Computed values

GeBi2Se4 [R3m] | TASK | calculated direct gap Eg,dir 0.578 eV
Zr2In9 [P-3], neutral In vacancy (10-fold site), 33-atom cell, In-rich | mBEEF (remark: doubtful: it includes the strain energy of another functional's geometry) | defect formation energy 0.37 eV